formula, space group, case, functional, remark, result
"Si-rich hydrogenated amorphous silicon nitride (a-SiN:H, 13 at.% H, Si52N56H16 supercell)", -, "reaction Si-H + H2O → Si-OH + H2 of one molecule with one Si-H bond, one representative 1.48 Å bond, attacked Si coordinated by 1 H and 3 N, leaving H by 1 Si", PBE0-D3(BJ) on r2SCAN+rVV10 geometries, not checked against measurements; the glass is a bond-switching model, energy of the molecular precursor state relative to the gas-phase molecule plus the empty glass -0.51 eV
gas-phase ion-pair formation e⁻ + Ti(C5Me5)(OMe) → Ti(C5Me5)⁺ + OCH3⁻ + e⁻, -, -, B2GP-PLYP-D3(BJ)//ωB97X-D3(BJ), not checked against measurements, thermochemical reaction threshold ΔE(0 K) 8.77 eV
(0001) face of beta-Si3N4 carrying 6.0 NH2 sites and 6.0 NH sites per nm², -, "gain peak (mostly the symmetric N-H stretch of weakly hydrogen-bonded NH2 bonded to Si) in the infrared difference spectrum (after less before, reacting groups only, field normal to the surface, 20 cm-1 line width) of the step N-H* + SiMe2(NMe2)2 → N-SiMe(NMe2)2* + CH4, cell area 1.5 nm²", r2SCAN+rVV10, not checked against measurements; the product may have lower forms, height-matched single-line IR intensity gained per simulation cell 22 km/mol
clean Si(100)-p(2×2) surface with asymmetric dimers, -, "O atom (bonded to C; 4.2 Å above the adsorbate-free surface's top heavy atom; one of 3 alike) of intact adsorbed Mo(CO)6, surface concentration Γ = 0.85 nm⁻²", HSE06 ΔSCF on r2SCAN+rVV10 geometries, "its lab check passed, but had no case like this; at best metastable, as a reacted form is lower; less sure, as electrons probably drifted into a level that the hole pulls down", O 1s XPS binding energy referred to the vacuum level of the surface before adsorption and calibrated to a single measured peak 538.67 eV
cyclo[C(CHCH)CH(O)CHCHCHCH]_ad + O_ad → cyclo[C(CHC)CH(O)CHCHCHCH]_ad + OH_ad on the (10-11) surface of Ru, -, -, harmonic transition-state theory on optB88-vdW//rev-vdW-DF2, the same calculation in rev-vdW-DF2 missed its lab check on barriers, "log10(kf/s⁻¹) at 200 °C, per site at unit coverages 0.2; log10(kf/s⁻¹) at 300 °C, per site at unit coverages 2.4; log10(kf/s⁻¹) at 400 °C, per site at unit coverages 3.9; log10 of the site-normalized backward rate constant in s⁻¹ at unit coverages, 300 °C 4.0"
"a 6-atom Ni cluster on a free monolayer of MoS2, with one top S in 16 missing", -, "lowest form found, unreacted with the surface", GGA-PBEsol, the same calculation in r2SCAN+rVV10 missed its lab check; each separated part has a vacancy of its own; the flat form isn't level, energy gain per atom on clustering of isolated adatoms (positive if clustering is favorable) -0.43 eV; energy cost of dividing into two surface-bound clusters with 4 and 2 atoms -0.38 eV; energy cost of dividing into two surface-bound clusters with 3 and 3 atoms -1.31 eV
aqueous reaction between HF and Si(CH2SiH3)(OH)2-CH2SiH3 (a cluster analogue of SiC or SiCO) that breaks the Si–C linkage, -, "3 additional explicit water molecules, 1 M etchant, direct pathway without an adduct, not the lowest path found", ωB97M-V/C-PCM//B3LYP-D4, "this method missed its lab check; rough, as a constrained structure stands in for a saddle", Gibbs energy of activation at 25 °C taken as the largest increase from the reactants or any preceding minimum 173.3 kJ/mol
a-HfO2/1L-MoS2 heterostructure, -, "O vacancy (charge +2; 2.1 Å into the amorphous HfO2 from the interface; nearest its centre are O at 1.7 Å, Hf at 2.3 Å and O at 2.3 Å) in a stack", PBEsol on HSE06+D3(BJ) geometries, atoms' shifts narrowly missed their lab check; one small model of the interface, defect-induced initial-state O 1s core-level shift for one atom 1.7 Å from the defect center 0.37 eV; defect-induced initial-state Hf 4f core-level shift for one atom 2.3 Å from the defect center 0.32 eV; defect-induced initial-state O 1s core-level shift for one atom 2.3 Å from the defect center 0.99 eV; defect-induced initial-state Hf 4f core-level shift for one atom 2.4 Å from the defect center -0.03 eV; defect-induced initial-state O 1s core-level shift for one atom 2.6 Å from the defect center 0.37 eV; defect-induced initial-state Hf 4f core-level shift for one atom 2.6 Å from the defect center 0.34 eV
oxygen-vacancy–nitrogen complex near the interface of an amorphous Al2O3 film on amorphous InGaZn4O7, -, "depth in a-InGaZn4O7 = 6.4 Å, relative to interface 1", HSE, one site in one model; the glass itself may hold the carrier; includes a wider rearrangement of the stack; this method missed its lab check, thermodynamic charge-state transition energy (+2/-1) measured from the valence band top of amorphous InGaZn4O7 1.48 eV; thermodynamic charge-state transition energy (+1/-1) measured from the valence band top of amorphous InGaZn4O7 1.48 eV
the aqueous oxidation of the Si-Si bond of SiH(OH)-SiH2 in the ring SiH(OH)(SiH2)3 (a cluster model of amorphous silicon) by peracetic acid, -, "3 further explicit waters, etchant at 1 mol/L, multistep oxidation", ωB97M-V/SMD//B3LYP-D4, this method missed its lab check, "electronic energy of the pre-reaction complex with respect to the separated reactants -37.9 kJ/mol; ΔE_elec of TS1 (Si–O formation, H transfer) vs. separated reactants 10.1 kJ/mol; relative electronic energy of the adduct intermediate (separated reactants set to zero) -2.8 kJ/mol; electronic energy of the second transition state relative to the separated reactants (Si-O forms, Si-Si breaks and O-O breaks) 8.5 kJ/mol; ΔEel(separated reactants → product complex) -604.6 kJ/mol"
amorphous InGaZnO4 (cooled at 270 K/ps), -, "Zn atom (bonded to 4 O; to 5 O without the defect; 3.82 Å from the defect) at an O vacancy (charge +2; the missing O was bonded to 1 In, 1 Ga and 1 Zn; nearest metals Zn at 2.1 Å, In at 2.5 Å, Ga at 3.0 Å, Ga at 3.1 Å and Ga at 3.5 Å)", LAK on r2SCAN geometries, such values missed their lab check; a learned potential made the glass, ⁶⁷Zn quadrupolar coupling constant C_Q -20.6 MHz
"Ca-Si co-doped h-BN-like AlN (8.33% Ca, 8.33% Si of cation sites), constrained to be planar", -, "wz (0001) in-plane lattice, ε∥ = -3%, 1 SQS, Al40Ca4Si4N48", r2SCAN+rVV10, not checked against measurements, unit-cell parameter a 3.047 Å; unit-cell dimension along the c axis 5.487 Å
gas-phase reaction SiCp(OMe)3 → Si(OMe)3 + Cp, -, -, r2SCAN-D4//PBE0-D3(BJ), not checked against measurements, BDE_298 305.7 kJ/mol
scandium trialuminide (Al3Sc), "Pm-3m, no. 221", "gallium diffusion by exchange with a vacancy, replacing aluminum, with an aluminum-site vacancy as its partner", r²SCAN, not checked against measurements; activation energies built on it missed their lab check, "activation energy for migration in three dimensions 1.13 eV; peak energy of the highest impurity–vacancy exchange step, measured from the most strongly bound impurity–vacancy pair 0.88 eV"
YMgZn, P-62m, r2SCAN structure, HSE, -, "ρ₀λ product along a (constant mean free path approximation) 26.5 ×10⁻¹⁶ Ω m²; product of bulk resistivity and electron mean free path for current along c, with constant mean free path 9.39 ×10⁻¹⁶ Ω m²; ratio λ/⟨σ⟩ of mean free path to direction-averaged conductivity (constant λ) 16.5 ×10⁻¹⁶ Ω m²"
"O-transfer step from adsorbed MoOBr to the Mo(321) surface, MoOBr* → MoBr* + O*", -, -, harmonic transition-state theory on optB88-vdW//rev-vdW-DF2, "the same calculation in rev-vdW-DF2 missed its lab check on barriers; the barrier may be far too high, as the path may not begin at the reactant's lowest pose", "base-10 logarithm of the forward reaction rate constant in s⁻¹ at 200 °C 6.2; base-10 logarithm of the forward reaction rate constant in s⁻¹ at 300 °C 7.4; base-10 logarithm of the forward reaction rate constant in s⁻¹ at 400 °C 8.2; log10 of the site-normalized backward rate constant in s⁻¹ at unit coverages, 300 °C 6.1"